Calculated properties

amorphous InGaZnO4 of low density (4.75 g/cm³), Ga atom (bonded to 4 O; 3.48 Å from the defect) at an O vacancy holding two H (charge 0; as two H on metals; the missing O was bonded to 2 In, 1 Ga and 1 Zn; nearest metals In at 2.0 Å, Ga at 2.3 Å, Zn at 2.6 Å, In at 2.6 Å and Zn at 3.5 Å) / r2SCAN (remark: such values missed their lab check; a learned potential made the glass; includes a lasting rearrangement of the glass) / quadrupole coupling C_Q of ⁷¹Ga: -26.4 MHz / field-gradient asymmetry η: 0.88